Simulation summary

diamond cubic silicon, Au–H complex (Au_Si–H_i), charge -1, spin 1/2, about C1 symmetry, nucleus: Si with 4 Si at 2.36 to 2.37 Å, 3.81 Å from the atom with the most spin; PBEsol on HSE06 geometries; Voronoi spin population of the atom 0.033 electrons
4H-silicon carbide, O–O complex (O_C–O_i), 4H polytype, charge +1, spin 1/2, on the hexagonal site of C, about Cs symmetry, nucleus: Si with 4 C at 1.88 to 1.90 Å, 3.05 Å from the atom with the most spin, mean of 2 alike; HSE06 (remark: this charge is never the stable one); Voronoi spin population of the atom 0.009 electrons; integrated s spin density inside the atomic PAW sphere 0.002 electrons; N_p↑ − N_p↓ in the atom's PAW sphere 0.002 electrons
β-Si3N4 [P63/m], Cr on Si's site, charge +1, spin 1/2, about Cs symmetry, nucleus: Si with 4 N at 1.72 to 1.76 Å, 3.04 Å from the atom with the most spin, mean of 3 alike; r2SCAN on HSE06 geometries; Voronoi spin population of the atom 0.007 electrons
α-quartz silicon dioxide, Si-site As (As_Si), charge 0, spin 1/2, about C2 symmetry, nucleus: Si with 4 O at 1.60 to 1.62 Å, 4.55 Å from the atom with the most spin, mean of 2 alike; r2SCAN on HSE06 geometries (remark: this charge is never the stable one); Voronoi spin population of the atom 0.000 electrons